We ran r²SCAN on Zn2La3Ca (Pmc21, #26) and found that its interband ε2 (3 eV) is 7.7 and its interband ε2 (5 eV) is 4.9. We ran r²SCAN on MgLa5S8 (I-4, #82) and found that its mean interband ε2 from 800 to 2500 nm is 3.6.